First-principles data

Calculations on the (10-10) surface plane of Ca2Cu3Ge in P63/mmc (9.2 Å slab) with DFT (r2SCAN) yield a specific surface energy of 0.9 J m⁻².

With PET-OMat-S (machine-learned potential), we obtain for the (001) surface of Pt8Ni in I4/mmm (3.9 Å film) a specific surface energy of 1.9 J m⁻².

Calculations on ZnAlAsSe in R3m with hybrid DFT (HSE06) yield an a of 4.018 Å, a unit-cell edge length c of 19.69 Å, a ρ_calc of 4.457 g/cm^3, a mean nearest-neighbor separation of 2.439 Å and a smallest interatomic separation of 2.438 Å.

With AM05, we obtain for a silver-on-magnesium substitution in α-PbO2-type magnesium fluoride (1/8 substitution) a net spin magnetization integrated over the cell of 0.999 Bohr magnetons and a max. atomic spin moment m_s of 0.589 Bohr magnetons.